Calculated properties

At the GGA-PBEsol level, rhombohedral lithium platinum oxide (Li8PtO6) (R-3, #148) shows a softest optical mode frequency at q = 0 (negative if unstable) of 190.4 cm^-1, a lattice thermal conductivity at 300 K, averaged over x, y and z of 4.504 W m-1 K-1, a phonon thermal conductivity perpendicular to the c-axis at 300 K of 4.266 W m-1 K-1, a κL along the c axis at 300 K of 4.979 W m-1 K-1 and an orientation-averaged phonon thermal conductivity at 300 K for isotopically pure material of 4.520 W m-1 K-1.

At the GGA-PBE level, cubic Al4SbP3 (P-43m, #215) shows a VRH shear modulus G of 40.99 GPa, a Young's modulus (Voigt–Reuss–Hill average) of 103.2 GPa, an ω_max(Γ) of the simulation cell of 398.0 cm^-1, an enthalpy of mixing ΔH_mix from the F-43m end members AlSb and AlP of 64.00 meV atom⁻¹, a Poisson's ratio (Voigt–Reuss–Hill average) of 0.260 and a calculated Vickers hardness (empirical relation) of 6.189 GPa.